According to r2SCAN+rVV10, CdGa₂Se₄ (R3) has a magnetic moment of 0.00 μB per atom.